DFT results

K2LiAs (P63/mmc) / PBEsol / electron effective mass m* 0.14 m₀
WTiSe4, atomically thin sheet / PBEsol / work function 5.51 eV
VMoSTe3 (P3m1), constrained to the WMoSTe3 lattice / rVV10 / magnetic moment 0.15 μB/atom
ordered PtSb0.5As0.5 (P-6m2), under biaxial strain of -2% in the (0001) plane / PBE (remark: doubtful) / Fermi-surface average of v_F 6.233 10⁵ m/s
KLiTa2O6 (R32) / PBE / electron effective mass m* 0.49 m₀
Al4P2AsSb (Pmm2), at a pressure of 3 GPa / PBE / electron effective mass m* 0.27 m₀
Li8SnO6 (P63cm) / PBEsol / bulk modulus B 74 GPa
PtCo3SiGe3 (Pm) / MACE-MPA-0 (machine-learned potential) / ΔH_f -0.36 eV per atom
HfZr2SnO8 (Amm2) / PBEsol / volume per atom 11.1 Å^3/atom
InS, atomically thin sheet, both in-plane lattice constants changed by +1% / PW91 / E_vac − E_VBM 5.77 eV
AlB3P4 (Imm2) / PBE+D3(BJ) / m_h* (harmonic average over directions) 0.487 m₀
ScGdO3 (P3m1) / r²SCAN / magnetic moment 1.40 μB/atom
CdNiO2 (R-3m) / CHGNet 0.3.0 (machine-learned potential) / bulk modulus B 118 GPa
SiO2 (Ima2), +1.6% biaxial (001) strain at constant perpendicular cell length / GLLB-SC / electron effective mass m* 0.66 m₀ [measured: SiO2 (amorphous): electron mass = 0.5 m_e (film, tunnelling effective mass, thermally grown thin oxide, Fowler-Nordheim tunnelling)]
RuCo8Ni (P3m1) / PBEsol / ΔH_f 0.06 eV per atom
CoZn5O6 (P3m1), under biaxial strain of +2% in the (0001) plane / PBE / magnetic moment 0.25 μB/atom